At the HSE06 with spin–orbit coupling level, a Si₀.₀₃₁₂₅Ge₀.₈₇₅Sn₀.₀₉₃₇₅/Si heterostructure on Si₀.₇₁₈₇₅Ge₀.₂₈₁₂₅(110) shows a valence band offset ΔEv (positive if lower in the second layer) of 1.08 eV and a calculated Eg(second layer) of 1.04 eV. According to r2SCAN+rVV10, a ScAl₃(111)/MgO(100) stack, lattice match 2 has a shortest film–substrate distance of 1.97 Å and a potential step due to the interface dipole of 1.87 eV. According to r2SCAN+rVV10 with HSE06 band edges, Fm-3m BaF2(111) on P63/mmc WS2(0001) has a valence band offset ΔEv (positive if lower in the substrate) of -3.95 eV and a conduction band offset ΔEc (positive if lower in the substrate) of 3.38 eV. According to r2SCAN+rVV10, a Pd₃Sn(100)/CaS(100) stack (remark: this method failed a lab check: work of separation) has an ideal work of separation (W_sep) of 1.32 J m⁻². According to r2SCAN+rVV10, a TiN(100)/Co₂Al₉(001) stack has an ideal work of separation (W_sep) of 2.33 J m⁻², a shortest film–substrate distance of 1.87 Å and a Φ(film) − Φ(substrate) of -1.52 eV. According to r2SCAN+rVV10, an OsSb₂(010)/ZnSiN₂(100) stack has an ideal work of separation (W_sep) of 1.51 J m⁻², a shortest film–substrate distance of 2.07 Å and a potential step due to the interface dipole of 0.286 eV. At the r²SCAN level, CaCo2O4 (space group P21/m) shows a mean atomic volume of 10.7 Å^3/atom. According to r2SCAN+rVV10, a TiSi₂(111) (Fddd)/monoclinic Ga₂O₃(100) stack (remark: this method failed a lab check: work of separation) has an ideal work of separation (W_sep) of 0.471 J m⁻². At the G₀W₀@r2SCAN level, α-Zn3P2 (space group P42/nmc) (start: r²SCAN) shows a lowest direct Eg^QP (G0W0 from r2SCAN) of 1.20 eV and an Eg,dir − Eg (G0W0 on r2SCAN) of 0.00 eV. Experimentally, it has a band gap of 1.5 eV (300 K, direct). According to r2SCAN+rVV10 with HSE06 band edges, P4/nmm NdOCl(001) on P4/nmm Ba2OTe(001) (remark: 4f levels left out) has a valence band offset ΔEv (positive if lower in the substrate) of -3.51 eV and a conduction band offset ΔEc (positive if lower in the substrate) of 0.00848 eV. At the r2SCAN+rVV10 with HSE06 band edges level, WN(0001)/Na₂Te(111) (remark: this method failed a lab check: a barrier's change between two metals on one substrate) shows a barrier height ΦBn of 0.305 eV and a barrier height ΦBp of 2.41 eV. At the r2SCAN+rVV10 with HSE06 band edges level, Au(110)/orthorhombic CaSnO₃(001) (remark: this method failed a lab check: a barrier's change between two metals on one substrate) shows a barrier height ΦBn of 1.49 eV and a barrier height ΦBp of 2.72 eV. According to r²SCAN, a BaIr/a-Al₂O₃ stack (remark: a learned potential made the glass) has a Φm of the separated electrode of 2.29 eV and a work of separation W_sep without relaxation of 2.06 J m⁻². According to r2SCAN+rVV10, I41/amd Mo2N(101) on R-3c InF3(01-12) has a shortest film–substrate distance of 2.12 Å and a potential step due to the interface dipole of -1.32 eV. At the r2SCAN+rVV10 level, a rock-salt NbN(100)/PdGa(100) stack shows an ideal work of separation (W_sep) of 1.56 J m⁻², a shortest film–substrate distance of 2.66 Å and a Φ(film) − Φ(substrate) of -1.62 eV. At the r2SCAN+rVV10 with HSE06 band edges level, P6/mmm ZrB2(10-11) on Fm-3m MgO(100) (remark: this method failed a lab check: a barrier's change between two metals on one substrate) shows a barrier height ΦBn of 3.06 eV and a barrier height ΦBp of 3.63 eV. According to r²SCAN, the pyrochlore Tl₂Ge₂O₇ (211) surface has a surface energy γ of 1.15 J m⁻². According to r²SCAN, titanium carbide (Ti₉C₇) (space group P3̄1m) has a calculated density of 4.68 g/cm3, a signed distance to the hull of all other phases (positive above) of 5 meV/atom, a cohesive energy of the solid of 6.92 eV atom⁻¹ and an electronic DOS g(EF) of 0.36 per eV per atom. At the HSE06 with spin–orbit coupling level, an InAs/Al₀.₅Ga₀.₅As₀.₁₂₅Sb₀.₈₇₅ heterostructure on InP(001) shows a conduction band offset ΔEc (positive if lower in the first layer) of 1.12 eV, a valence band offset ΔEv (positive if lower in the second layer) of -0.424 eV, a calculated Eg(first layer) of 0.319 eV and a calculated Eg(second layer) of 1.02 eV. At the r²SCAN level, PtGe on Si(110) shows an interface energy of 0.143 J m⁻². According to r²SCAN, scandium aluminum oxide (Sc₂AlO) (space group P6₃/mmc) has a calculated density of 3.53 g/cm3, a signed distance to the hull of all other phases (positive above) of 105 meV/atom, a cohesive energy of the solid of 5.39 eV atom⁻¹ and an electronic DOS g(EF) of 0.38 per eV per atom. At the r²SCAN level, intermetallic Hf₂IrZn (space group Fm3̄m) shows a calculated density of 14.46 g/cm3, a signed distance to the hull of all other phases (positive above) of 118 meV/atom, a cohesive energy of the solid of 5.90 eV atom⁻¹ and an electronic DOS g(EF) of 0.90 per eV per atom. At the r2SCAN+rVV10 level, P63/mmc Ti(0001) on R-3c LaAlO3(0001), fit 3 (remark: this method failed a lab check: work of separation) shows an ideal work of separation (W_sep) of 2.26 J m⁻². According to r2SCAN+rVV10, the Cr(110)/tetragonal zirconia-type HfO₂(001) interface has an interlayer distance at the interface of 1.62 Å. At the GGA-PBEsol level, Mg2Ir2B (space group Immm) shows a mean atomic volume of 14.3 Å^3/atom. According to r²SCAN, CaSi on Si(111) has an interface energy of 0.702 J m⁻². According to r2SCAN+rVV10, Fm-3m SrF2(111) on R-3m RbYS2(0001) has an ideal work of separation (W_sep) of 0.203 J m⁻², a shortest film–substrate distance of 3.02 Å and a potential step due to the interface dipole of 0.532 eV. According to r2SCAN+rVV10, Ti5CuSn3 (space group P63/mcm) has a mean atomic volume of 17.7 Å^3/atom. At the r²SCAN level, Cr in the Ni matrix (T = 600 K) shows a Gibbs energy of GB segregation of -0.170 eV, a solute segregation energy at the strongest trapping site of -0.209 eV and a solute misfit volume of 2.39 Å3. At the r²SCAN level, Sc₃Si₅ on CdSe(0001̄) shows an interface energy of -0.508 J m⁻². According to r²SCAN, SrBeSiO₄ (space group P4₁22) has a calculated density of 3.89 g/cm3, a signed distance to the hull of all other phases (positive above) of 147 meV/atom and a cohesive energy of the solid of 6.13 eV atom⁻¹. At the r2SCAN+rVV10 with HSE06 band edges level, LuMg(111)/BaAgP(0001) (remark: this method failed a lab check: a barrier's change between two metals on one substrate) shows a barrier height ΦBn of 0.312 eV and a barrier height ΦBp of 0.423 eV.